DFT results

Q: What does r2SCAN+U give for NiP2O6 [C2/c]?
A: The C11 is 180 GPa, the C12 is 70.3 GPa, the C13 is 45.1 GPa, the C22 is 156 GPa, the C23 is 52.7 GPa and the C33 is 238 GPa.